Computed values

1. Ge₃TeSe₂ (P3m1, #156), (101̄0) surface plane, outermost layer half a plane of GeSe, subsurface GeTe, from the bulk band edges: r2SCAN+rVV10 ionization potential 4.79 eV
2. SrMn(SeO4)2 (R-3), (10-14) surface, ending in O over O and O: r2SCAN+U filled surface states above valence top 0.22 eV, tensile surface stress averaged over directions 0.0 N/m